First-principles data

Within PBEsol, a neutral N interstitial in WRu3Si2 (space group P4/mmm) (24-atom cell, from the pure elements) (remark: doubtful) is found to have a formation energy of -0.7 eV.
A neutral Sb-on-Nb antisite (site 2 of 5) in TaNb12Sb3 (space group Pmmm) (32-atom cell, from the pure elements) was studied in r2SCAN, where its formation energy equals 2.0 eV.
Within PBEsol, a S atom occupying an O lattice site (site 3 of 4) in F₃Ge₃O₄P (space group No. 1) (6.25% S) is found to have a calculated largest gap near E_F of 3.673 eV and a calculated HOMO-LUMO energy gap ΔE_HL of 3.673 eV.
Co₅Pd₃ (space group No. 156) was studied in HISS, where its calculated band gap equals 0.0 eV.
The (100) surface of ZrMoN (space group P4/nmm) (6.4 Å film) was studied in PET-OMat-S (machine-learned potential), where its specific surface energy equals 2.6 J/m^2.
Within HSE06, Nb6VPt (space group I4/mmm) (remark: doubtful: it includes the strain energy of another functional's geometry) is found to have an E_form of -0.2 eV atom⁻¹.
The neutral H vacancy (2-fold site) in AlH₅K₂ (space group No. 123) (32-atom cell) was studied in HSE06, where its mean outward relaxation of the nearest neighbours around the defect equals -0.041 Å and its maximum host-atom displacement equals 0.055 Å.
Within HSE06, Br₆K₂RbSb (space group No. 146) is found to have a calculated largest gap near E_F of 3.917 eV and a calculated HOMO-LUMO energy gap ΔE_HL of 3.917 eV.
Neutral Sr on the Pb site in Pb₆SrY (space group No. 225) (32-atom cell) was studied in r2SCAN, where its mean density of states in a window of roughly ±0.4 eV centred on E_F equals 0.432 states/eV per atom.
The neutral Te vacancy in a sheet of SeTeZr (36-atom cell) was studied in r2SCAN, where its work function φ equals 4.8 eV.
V3Ru2 (space group P4/mmm) was studied in PBEsol, where its bulk modulus K equals 262 GPa.
AlBFe₆Ga (space group No. 174) was studied in MS-B86bl, where its mean density of states in a window of roughly ±0.4 eV centred on E_F equals 0.591 states/eV per atom, its spin polarization near the Fermi level equals -41.10 % and its maximum spin magnetic moment on a single atom equals 2.425 Bohr magnetons.
Within r2SCAN, a Ca atom occupying a Sr lattice site in Cu₂O₃Sr (space group No. 59) (1 in 8) is found to have a unit-cell edge length a of 3.920 Å, a b of 11.46 Å, a cell length c of 3.477 Å, a ⟨d_NN⟩ (dopant site, 8-fold coordination) of 2.543 Å and a per-atom volume change ΔV/V_0 of -1.276 %.
Within r2SCAN, neutral Ga on the In site (site 2 of 3) in AlGa₄In₃Sb₈ (space group No. 6) (32-atom cell, from the pure elements) is found to have a formation energy of 0.0 eV.
Cs substituting for Ba (site 2 of 3) in Ba3LaTi4O12 (space group P4/mmm) (1 in 6) was studied in PBEsol, where its energy of substitution equals 3.4 eV.
Within LDA, a S atom occupying a N lattice site (site 3 of 4) in CHf₂N (space group No. 25) (1 in 8) is found to have a mean density of states in a window of roughly ±0.4 eV centred on E_F of 0.213 states/eV per atom.